Calculated properties

Crystal, Symmetry, System, Theory, Net magnetic moment [μB per atom]
Fe3Pt2Ni3, Pmmm, "+1% biaxial strain in the (010) plane, other dimensions held", GGA-PBE, 1.43
KScV2F10, Pmma, -, PBE+U, 0.00
FePtPdNi, P2/m, +3% uniaxial strain along [100], GGA-PBEsol, 1.10
CoCuAl2, P4/mmm, -, revPBE, 0.13
VPt2Te6, -, two-dimensional crystal, vdW-DF-cx, 0.18
CsCo2F5, Imma, -, r²SCAN, 0.00
FeCo3, Pm-3m, -, DFT-LDA, 1.72
RuCo4Cu, C2/m, -2.4% uniaxial strain along [100], GGA-PBE, 0.99